| compound | space group | case | method | remark | result |
|---|---|---|---|---|---|
| trigonal NaTb(SO$_4$)$_2$·H$_2$O | P3$_1$21 | - | r²SCAN | - | NLO coefficient d$_{powder}$ 0.00 pm/V; d$_{max}$ for E(2ω) ∥ E(ω) 0.01 pm/V; Miller's delta 0.001 pm/V |
| monoclinic RbAgZrSeS$_2$ | P2$_1$/m | - | r2SCAN+rVV10 | - | 1D u$_{rms}$(Rb) at 298 K 0.141 Å; 1D u$_{rms}$(Ag) at 298 K 0.131 Å; 1D u$_{rms}$(Zr) at 298 K 0.095 Å; 1D u$_{rms}$(Se) at 298 K 0.111 Å; 1D u$_{rms}$(S) at 298 K 0.096 Å |
| monoclinic Sc$_4$N$_2$Se$_3$ | C2/m | - | r²SCAN | - | Fröhlich polaron constant α of conduction electrons 1.41; electron polaron stabilization energy 67 meV; effective mass of the electron polaron 1.1 m_e; ⟨ħω_LO⟩ 47 meV |
| BaMgSi | Pnma | electrons | HSE06 + spin-orbit coupling | - | Seebeck coefficient S at T = 900 K and doping concentration 1e+18 cm⁻³ 17 μV/K; Seebeck coefficient S at T = 900 K and doping concentration 1e+19 cm⁻³ -90 μV/K; Seebeck coefficient S at T = 900 K and doping concentration 1e+20 cm⁻³ -221 μV/K; Seebeck coefficient S at T = 900 K and doping concentration 1e+21 cm⁻³ -98 μV/K |
| Sr4OF6 | P42/nmc | - | r²SCAN | without LO-TO splitting | top zone-centre optical mode 420 cm-1 |
| rhombohedral cesium holmium sulfide (CsHoS$_2$) | R-3m | at 300 K | r2SCAN+rVV10 | - | lattice thermal conductivity κ$_L$ 4.1 W/mK; isotopically pure κ$_{ph}$ 4.1 W/mK; κ$_L$ at 100 nm grain size 2.9 W/mK; lattice component of thermal diffusivity 3.0 mm²/s; ρc_v 1.39 MJ/(m³ K); specific-heat-weighted anharmonic phonon linewidth in percent of frequency 1.7 |
| monoclinic strontium zirconium oxide (Sr$_2$Zr$_3$O$_8$) | C2/m | holes | HSE06 + spin-orbit coupling | - | Seebeck coefficient S at T = 300 K and doping concentration 1e+18 cm⁻³ 688 μV/K; Seebeck coefficient S at T = 300 K and doping concentration 1e+19 cm⁻³ 490 μV/K; Seebeck coefficient S at T = 300 K and doping concentration 1e+20 cm⁻³ 295 μV/K; Seebeck coefficient S at T = 300 K and doping concentration 1e+21 cm⁻³ 126 μV/K |
| rhombohedral CoBO$_3$ | R-3c | - | r2SCAN+U | - | 1D u$_{rms}$(Co) at 298 K 0.045 Å; 1D u$_{rms}$(B) at 298 K 0.058 Å; 1D u$_{rms}$(O) at 298 K 0.059 Å |
| cubic copper scandium selenide (CuSc$_5$Se$_8$) | F-43m | - | HSE | - | clamped-ion dielectric permittivity ε(∞) 7.06; refractive index n 2.66; birefringence magnitude 0.000; electronic zero-frequency reflectivity R(0) 0.205; electronic dipole polarizability 54.4 Å³ per formula unit |
| tetragonal Li$_2$EuGeS$_4$ | I-42m | - | r²SCAN | - | linear strain along a (%) per 1% increase in volume 0.24; percentage change in lattice constant c for a volume change of 1% 0.52 |
| orthorhombic barium cobalt ruthenium oxide (Ba$_3$CoRu$_2$O$_9$) | Cmcm | at 600 K | r2SCAN+U | - | κ$_L$,a 1.8 W/mK; lattice thermal conductivity along [010] 1.9 W/mK; κ$_L$ along c 1.9 W/mK |
| β-gallium monoselenide | P6$_3$/mmc | electrons | r2SCAN + spin-orbit coupling | - | (PF/τ)_max (300 K, abs(S) ≥ 100 μV/K) 22 ×10¹⁰ W/(m K² s) |
| orthorhombic Mg$_3$Se$_2$S | Immm | electrons | r2SCAN + spin-orbit coupling | - | Seebeck coefficient S at T = 300 K and doping concentration 1e+18 cm⁻³ -445 μV/K; Seebeck coefficient S at T = 300 K and doping concentration 1e+19 cm⁻³ -251 μV/K; Seebeck coefficient S at T = 300 K and doping concentration 1e+20 cm⁻³ -91 μV/K; Seebeck coefficient S at T = 300 K and doping concentration 1e+21 cm⁻³ -23 μV/K |
| Zr3O3N2 | Cmcm | - | HSE | - | clamped-ion dielectric permittivity ε(∞) 4.98; refractive index n 2.23; birefringence magnitude 0.210; electronic zero-frequency reflectivity R(0) 0.145; electronic dipole polarizability 15.6 Å³ per formula unit |
| rhombohedral silver(I) triflate (AgCSO$_3$F$_3$) | R-3 | electrons | r2SCAN + spin-orbit coupling | - | Seebeck coefficient S at T = 600 K and doping concentration 1e+18 cm⁻³ -607 μV/K; Seebeck coefficient S at T = 600 K and doping concentration 1e+19 cm⁻³ -409 μV/K; Seebeck coefficient S at T = 600 K and doping concentration 1e+20 cm⁻³ -212 μV/K; Seebeck coefficient S at T = 600 K and doping concentration 1e+21 cm⁻³ -48 μV/K |
| trigonal Sr$_3$TeSe$_2$ | P-3m1 | - | r2SCAN+rVV10 | - | average on-site force constant of Sr 73 N/m; average on-site force constant of Te 77 N/m; average on-site force constant of Se 69 N/m |
| inverse spinel nickel thioindate | Imma | - | r²SCAN | - | r.m.s. amplitude of vibration of nickel parallel to the a axis at 298 K 0.093 Å; b-axis RMS displacement of Ni at 298 K 0.100 Å; root-mean-square displacement of nickel along the c axis at 298 K 0.093 Å; r.m.s. amplitude of vibration of indium parallel to the a axis at 298 K 0.100 Å; b-axis RMS displacement of In at 298 K 0.093 Å; root-mean-square displacement of indium along the c axis at 298 K 0.095 Å |
| monoclinic SrLaFeSnO$_6$ | Pc | at 600 K | r2SCAN+U | - | 50% quantile of the κ$_L$-weighted phonon frequency distribution for a 100 nm grain size 62 cm-1; 90% quantile of the κ$_L$-weighted phonon frequency distribution for a 100 nm grain size 271 cm-1 |
| monoclinic barium silver vanadium sulfide (BaAgVS$_4$) | P2$_1$/m | electrons | r2SCAN + spin-orbit coupling | The undoped crystal's own electrons and holes change the coefficient by 10 μV/K or more up to 10¹⁸ per cm³ at 900 K, and the second set's often at heavier doping and lower temperature too. Those values hang on the gap, and on giving electrons and holes the same relaxation time. r2SCAN usually makes a gap too narrow. HSE06 gives these bands a gap of 1.83 eV | Seebeck coefficient S at T = 600 K and doping concentration 1e+18 cm⁻³ -686 μV/K; Seebeck coefficient S at T = 600 K and doping concentration 1e+19 cm⁻³ -488 μV/K; Seebeck coefficient S at T = 600 K and doping concentration 1e+20 cm⁻³ -295 μV/K; Seebeck coefficient S at T = 600 K and doping concentration 1e+21 cm⁻³ -131 μV/K |
| hexagonal titanium monoarsenide (TiAs) | P6$_3$/mmc | - | r²SCAN | - | intrinsic resistivity at 300 K 37.0 μΩ·cm |
| ZrNI | R-3m | at 300 K | r2SCAN+rVV10 | - | κ$_L$,a 16 W/mK; lattice thermal conductivity along [010] 16 W/mK; κ$_L$ along c 1.7 W/mK |
| cubic copper scandium sulfide (CuSc$_5$S$_8$) | F-43m | electrons | HSE06 + spin-orbit coupling | - | largest ratio of power factor to scattering time at 300 K 12 ×10¹⁰ W/(m K² s); largest ratio of power factor to scattering time at 600 K 33 ×10¹⁰ W/(m K² s); largest ratio of power factor to scattering time at 900 K 54 ×10¹⁰ W/(m K² s) |
| Ba4TeSe2S | Imma | - | r2SCAN+rVV10 | without LO-TO splitting | top zone-centre optical mode 173 cm-1 |
| BaHfF6 | R-3m | - | r²SCAN | has imaginary modes; without LO-TO splitting | top zone-centre optical mode 608 cm-1 |